Computed values

- the gas-phase reaction BiH2Ph → BiH2 + Ph: a collision-limit estimate on PBE0-D3(BJ) (remark: not checked against measurements) log10 of an upper bound on the high-pressure rate constant in s⁻¹ (200 °C) -8.2, log10 of an upper bound on the high-pressure rate constant in s⁻¹ (300 °C) -3.7, log10 of an upper bound on the high-pressure rate constant in s⁻¹ (400 °C) -0.5
- hafnium cobalt phosphide (HfCoP) [Pnma], crystal structure from r2SCAN, cell edges b, a, c in order of increasing length: r²SCAN (remark: its Fermi surface is small, so slight doping could change this greatly) mean Fermi velocity 2.69 ×10⁵ m/s
- bare amorphous InGaZnO4, etch step CH3F(g) → CH3 (on 1 O) + F (on 1 In and 1 Zn) (CH3F breaking its C-F bond), 1.16 nm² cell: r2SCAN+rVV10 (remark: one patch of a glass that a learned potential made) zero-point correction to the activation barrier (from the adsorbed state) -0.04 eV, zero-point correction to the transition-state energy (relative to the separated reactants) 0.00 eV, zero-point correction to the adsorption energy before reaction 0.05 eV, zero-point correction to the reaction energy (from the separated reactants to the product) 0.05 eV
- rutile TiO₂ with 2 Ti replaced by Al and 1 oxygen vacancy in a supercell of 8 formula units, (101) film strained to lattice-match RuO₂, minimum-energy configuration among those sampled, P1 space group: GGA-PBEsol (remark: not checked against measurements) lowest zone-center optical phonon (23-atom cell, no LO-TO splitting) 92 cm-1, highest zone-center optical phonon (23-atom cell, no LO-TO splitting) 855 cm-1
- gaseous GeMe3Br, name: bromotrimethylgermane: binary-encounter-Bethe (BEB) theory on Hartree-Fock orbitals with an ωB97M-V threshold (remark: not checked against measurements) total electron-impact ionization cross section at 70 eV 16.3 Å², total electron-impact ionization cross section at 100 eV 15.5 Å², total electron-impact ionization cross section at 200 eV 11.8 Å², total electron-impact ionization cross section at 500 eV 6.72 Å², total electron-impact ionization cross section at 1000 eV 4.02 Å²
- Zn at the coincidence interface of Ru(0001) with Al-terminated α-Al2O3(0001), one solute atom per 0.76 nm², matched at 3:1 surface cells, rotated by 30°, Al2O3 strained by -1.6% and -1.6%: r²SCAN (remark: not checked against measurements; an idealized interface, with no sites tried inside the Al2O3; the cell's two interfaces act on each other across the thin layer) free-surface segregation energy from a substitutional site in bulk Ru (negative if bound) (solute on the Ru fracture surface) -1.35 eV
- amorphous ternary oxide containing indium and gallium in a mole ratio of 1 to 1, H atom (neighbours Ga at 1.62 Å (which has 3 O), In at 2.01 Å (5 O); nearest O at 2.65 and 2.71 Å) at an O vacancy holding one H (charge +1; as H on metal; the missing O was bonded to 1 In and 2 Ga; nearest metals Ga at 1.7 Å, In at 2.2 Å, Ga at 2.8 Å, In at 3.4 Å and Ga at 3.6 Å): LAK on r2SCAN geometries (remark: such values missed their lab check, which had only other elements; a learned potential made the glass; includes a lasting rearrangement of the glass) quadrupole coupling C_Q of ²H 0.084 MHz, field-gradient asymmetry η 0.17
- bare Mo(110), reaction Mo(NMe2)4 → Mo(NMe2)3* + NMe2* (Mo(NMe2)4 = tetrakis(dimethylamido)molybdenum) at a full inhibitor layer of (dimethylamino)trimethylsilane (bound by SiMe3(NMe2) → SiC5H14N* + ½ H2; 2.0 per nm²), 1.54 nm² cell: r2SCAN+rVV10 (remark: not checked against measurements; a structure isn't fully relaxed; the inhibitors move aside, over an unknown barrier; the top may be a constrained point on the way into the layer) transition-state energy (relative to the separated reactants) 2.40 eV, shift of the transition-state energy by the inhibitor (inhibited less uninhibited surface, each at its best site) 6.67 eV
- diamond cubic silicon [Fd3̄m], Ge–Co complex (Ge_Si–Coᵢ), charge +1, spin 1, about C2v symmetry, nucleus: Co with 9 Si at 2.42 to 2.75 Å and 1 Ge at 2.77 Å, part of the defect and with the most spin: HSE (remark: not checked against measurements) quadrupole coupling eQVzz/h of ⁵⁹Co 2.78 MHz, field-gradient asymmetry η 0.32
- zinc-blende Si₀.₅Ge₀.₅, Si vacancy, ordered-alloy cell, N↑ − N↓ equivalent to 1 μB with defect charge +1 and 0 μB with defect charge 0: DD-r2SCAN (remark: the spin is unsure) mass-weighted displacement ΔQ between the charge states (+1/0) 5.39 amu^½ Å, largest displacement of an atom between the charge states (+1/0) 0.25 Å
- SiO₂ (silica) [P3₁21], α-quartz structure, (101̄1)[1̄21̄0] shear, all other stress components relaxed: HSE06 on r2SCAN geometries (remark: the same calculation in r2SCAN missed its lab check; the functionals may not fail in the same way; the indices depend on the axes' setting, which may be turned 180° about c from the usual one) ideal shear strength (estimated at r2SCAN's peak strain) 19.7 GPa
- anosovite-type tantalum(V) nitride, C at an interstitial site: DD-RSH-CAM (remark: a lower state may be missing; this method missed its lab check) transition level above valence band (+4/+2) 1.90 eV, transition level below conduction band (+4/+2) 0.40 eV, transition level above valence band (+2/-2) 1.96 eV, transition level below conduction band (+2/-2) 0.34 eV
- C₂H₄(ads) → CH₂CH(ads) + H(ads) on CoSi(100) with mixed Co/Si termination: optB88-vdW//rev-vdW-DF2 (remark: not checked against measurements) reaction energy (each species adsorbed separately) 0.16 eV
- surface-fluorinated α-Al₂O₃(0001), 15.3 F nm⁻², ligand transfer F* + AlCl(CH3)2 → CH3* + AlFCl(CH3), which hands CH3 to a top Al atom (originally bonded to 3 O and 3 F), cell area 1.37 nm²: rev-vdW-DF2//r2SCAN+rVV10 (remark: r2SCAN+rVV10 missed its lab check on barriers; a surface atom is also pulled from its site; the product has a lower form) overall barrier (largest rise from any state to a later one, desorption included) 2.27 eV
- gas-phase dissociative ionization e⁻ + EtSH → CH3CHSH + H⁺ + 2 e⁻, parent molecule: ethanethiol: CCSD(T)//ωB97X-D3(BJ) (remark: not checked against measurements) thermochemical threshold energy at 0 K 17.57 eV
- N on O's site in amorphous In-Ga-Zn oxide (In:Ga:Zn = 1:3:2), mean over sites: DD-PBE0 (remark: a learned potential made the glass; not checked against measurements, and a related check on crystals missed) reaction energy of filling the O vacancy (negative if favourable) (from ½N2, charge 0 when empty and -1 when filled, Fermi level at the conduction band minimum) -0.57 eV, reaction energy of filling the O vacancy (negative if favourable) (from ½N2, charge +2 when empty and -1 when filled, Fermi level at the conduction band minimum) -2.36 eV
- aqueous conversion of [Si(C2H4NO2)(OH)5]²⁻ (octahedral, singlet, ligand bound by 1 amine N) to [SiO2(C2H4NO2)(OH)]²⁻ (tetrahedral, singlet, ligand bound by 1 amine N), balanced by liquid water; ligand, in any protonation state: glycinate: ωB97M-V/SMD//B3LYP-D4 with no outer waters (remark: not checked against measurements) standard Gibbs energy change at 25 °C 9.6 kJ/mol
- non-crystalline In–Ga–Zn oxide with [In]:[Ga]:[Zn] = 4:1:1, O atom (of a hydroxyl; neighbours Ga at 2.00 Å (which has 6 O), In at 2.18 Å (6 O), In at 2.51 Å (6 O); H at 0.993 Å; 0.99 Å from the defect) at interstitial H (charge +1; as a hydroxyl; nearest metals Ga at 2.4 Å, In at 2.6 Å, In at 2.6 Å, In at 2.9 Å and Ga at 3.2 Å), 1 eV smearing, energy calibration from the experimental ZnO peak position: LAK with a full core hole on r2SCAN geometries (remark: such values missed their lab check; a learned potential made the glass) onset of the O K-edge absorption (where the cross-section reaches 0.25 Mb) 533.65 eV, centroid of the O K-edge absorption (over 528 to 548 eV) 539.59 eV, peak energy of the O K-edge absorption (1st of 3 peaks) 536.1 eV, peak energy of the O K-edge absorption (2nd of 3 peaks) 538.7 eV, peak energy of the O K-edge absorption (3rd of 3 peaks) 545.7 eV
- CH₃C(O)NC(ads) → CH₂C(O)NC(ads) + H(ads) on the Ru(101̄5) surface: harmonic transition-state theory on r2SCAN+rVV10//rev-vdW-DF2 (remark: the same calculation in rev-vdW-DF2 missed its lab check on barriers) log10 of the forward rate constant in s⁻¹ (200 °C) 10.2, log10 of the forward rate constant in s⁻¹ (300 °C) 10.6, log10 of the forward rate constant in s⁻¹ (400 °C) 10.9, log10 of the backward rate constant in s⁻¹ (300 °C, per site at unit coverages) 6.8
- gaseous Y(OMe)3, name: trimethoxoyttrium: ωB97X-D3(BJ) Hirshfeld charge on the Y atom 0.99 e, Hirshfeld charge on each methoxo ligand -0.33 e
- S substituting for Co at the coincidence interface of B20 CoSi(001) with Ru(0001), one solute atom per 0.96 nm², matched at 5:15 surface cells, rotated by 11.6°, Ru strained by 2.5% and -1.4%: RPBE (remark: the same calculation in r2SCAN missed its lab check; an idealized interface, with no sites tried inside the Ru; the interface was relaxed in a higher electronic state; the host has moments that may be an artifact; the conductor would break within itself first) Rice-Wang change in the work of separation per solute atom (negative if embrittling) (solute on the CoSi fracture surface) -1.67 eV
- intermetallic BaCu [P6₃/mmc], relaxed using the r2SCAN functional: LAK + Boltzmann transport with a constant mean free path (remark: the same calculation in r2SCAN missed its lab check; without dispersion, so weakly bound layers or chains may lie too far apart) apparent carrier density from the size of the mean Hall coefficient at 295 K 0.828 ×10²² cm⁻³, Hall mobility at 295 K per nm of mean free path 2.35 cm²/(V s)
- zinc-blende gallium arsenide, As vacancy, N↑ − N↓ equivalent to 0 μB at q = +1 and 1 μB at q = 0: r²SCAN (remark: one charge is never the lowest (negative U)) mass-weighted displacement ΔQ between the charge states (+1/0) 5.45 amu^½ Å, largest displacement of an atom between the charge states (+1/0) 0.59 Å
- non-crystalline In–Ga–Zn oxide with [In]:[Ga]:[Zn] = 2:1:2, O atom (bonded to 4 Zn at 1.87 to 2.15 Å), non-defective cell, melt-quench realization 2: HSE06 on r2SCAN geometries (remark: such values missed their lab check; a learned potential made the glass) quadrupole coupling C_Q of ¹⁷O -2.06 MHz
- OH-terminated amorphous Ta₂O₅ (4.7 OH nm⁻²), reaction [C4H9S]* + HfCl4 → Cl* + [C4H9S]HfCl3 at a full inhibitor layer of butanethiol (bound by BuSH + OH* → C4H9S* + H2O; 3.1 per nm²), lateral cell area 1.27 nm², under 10 Pa of gas: transition-state theory on ωB97M-V//r2SCAN+rVV10 (remark: not checked against measurements; a lower path may exist; from a constrained structure, not a true saddle; in the adsorbed product the ligand only bridges to the surface; one patch of a glass that a learned potential made; the product can fall back, so it assumes a further step that takes 1 s; the products lie above the transition state; the slab has a lower form; the top may be a constrained point on the way into the layer; with estimated vibrations) log10 of the net rate per site in s⁻¹, ignoring competing reactions (150 °C) -7.5, log10 of the net rate per site in s⁻¹, ignoring competing reactions (250 °C) -4.9, log10 of the net rate per site in s⁻¹, ignoring competing reactions (350 °C) -1.1
- aqueous cleavage of the Si-O bond of Si(OH)3-OSO2OH (a cluster model of SiO2 in sulfuric acid) by H3PO4, microsolvated by 3 extra waters, 1 mol/L etchant, associative route, not the most favorable path found: PBE0-D3(BJ)/SMD//B3LYP-D4 (remark: this method missed its lab check) Gibbs energy barrier at 25 °C (largest rise from the reactants or any minimum reached first) 47.1 kJ/mol
- clean Cu(111) surface, reaction Mo(NtBu)2(NMe2)2 → Mo(NtBu)(NMe2)2* + NtBu* (Mo(NtBu)2(NMe2)2 = bis(tert-butylimido)bis(dimethylamido)molybdenum), supercell area of 1.48 nm²: r2SCAN+rVV10 Mo-N distance at the transition state (a bond that the reaction breaks) 2.79 Å, lower bound on the transition state's imaginary frequency 128 cm-1
- beta-gallium oxide [C2/m], F–N complex (F_O–N_O), lowest-energy configuration for each charge state: DD-r2SCAN (remark: the pair may not be bound; not checked against measurements) relaxation volume (charge +2, Fermi level at the valence band top) 5.2 Å³, relaxation volume (charge +2, Fermi level at the conduction band bottom) 19.6 Å³, slope of the formation energy with tensile biaxial strain in the (001) plane (charge +2, Fermi level at the valence band top) -220 meV/%, slope of the formation energy with tensile strain under uniaxial stress along [100] (charge +2, Fermi level at the valence band top) -102 meV/%
- O vacancy decorated with 2 F atoms near the amorphous HfO₂/amorphous InGaZn₄O₇ interface, z = 2.7 Å into amorphous InGaZn₄O₇, with z = 0 at interface 1: HSE (remark: one site in one model; includes a wider rearrangement of the stack; a lower structure may be missing; not checked against measurements) binding energy (positive if bound) relative to 2 separate atoms of interstitial F 6.1 Å into the amorphous InGaZn4O7 (Fermi level at the VBM of amorphous InGaZn4O7) 2.05 eV, binding energy (positive if bound) relative to 2 separate atoms of interstitial F 6.1 Å into the amorphous InGaZn4O7 (Fermi level at mid-gap of amorphous InGaZn4O7) 2.05 eV, binding energy (positive if bound) relative to 2 separate atoms of interstitial F 6.1 Å into the amorphous InGaZn4O7 (Fermi level at the CBM of amorphous InGaZn4O7) 2.05 eV
- the gas-phase dissociative ionization e⁻ + Hf(iPr)(OMe)3 → Hf(iPr)(OMe)2 + OCH3⁺ (rearranged) + 2 e⁻: r2SCAN-D4//ωB97X-D3(BJ) (remark: not checked against measurements) thermochemical threshold energy at 0 K 12.61 eV
- bare Rh(111) surface, ordered monolayer of the phosphonic acid C12H27O3P (R-PO(OH)2 → RPO3H* + ½ H2, R = dodecyl): rev-vdW-DF2 (remark: not checked against measurements; a small difference, which magnifies errors) reaction energy per added molecule (on going from 3.22 to 4.02 per nm², negative if favourable) -2.4 eV, reaction energy per added molecule (on going from 4.02 to 4.60 per nm², negative if favourable) -2.1 eV
- CF₂ on clean anatase TiO₂(101), coverage 0.86 per nm², reacted: split into CF (on O and Ti) and F (on Ti), 1 C-F bond opened: ωB97M-V//r2SCAN+rVV10 (remark: not checked against measurements; other products may be lower) reactive adsorption energy from the gas (negative if exothermic) -2.27 eV